RPBE//rev-vdW-DF2 predicts that the reaction HCOOH* → HCO* + OH* on Ru(10-15) precovered with 0.6 cymene per nm² (1.69 nm² cell, cymene: p-cymene) (remark: the search may have missed a lower arrangement of the layer; any barrier to entering the layer is left out) has a transition-state energy referenced to the vapor-phase reactant of 0.11 eV. optB88-vdW//rev-vdW-DF2 predicts that the reaction MoOCl4* → MoCl4* + O* on Mo(110) precovered with 3.6 C2H5 per nm² (1.12 nm² cell) (remark: the same calculation in rev-vdW-DF2 missed its lab check on clean surfaces' barriers; the barrier may be too high, as the path starts above the reactants' lowest state; the layer rearranges into a higher form than its reference, and a lower one may exist) has a transition-state energy referenced to the vapor-phase reactant of -5.22 eV and a transition-state energy relative to that on the clean surface, both referenced to the gas phase of 0.65 eV. RPBE//rev-vdW-DF2 predicts that the reaction CH3CHCH2* → CH2CHCH2* + H* on Rh(111) precovered with 4.0 CH3C per nm² (1.01 nm² cell) (remark: any barrier to entering the layer is left out) has a transition-state energy referenced to the vapor-phase reactant of 0.70 eV. optB88-vdW//rev-vdW-DF2 predicts that N2H4* → NH2NH* + H* on Ir(111) precovered with 3.9 NH/nm² (surface cell area 1.03 nm²) (remark: the same calculation in rev-vdW-DF2 missed its lab check on clean surfaces' barriers; the layer has a lower arrangement that the search missed; the search may have missed a lower arrangement of the layer; any barrier to entering the layer is left out) has a transition-state energy referenced to the vapor-phase reactant of -0.44 eV.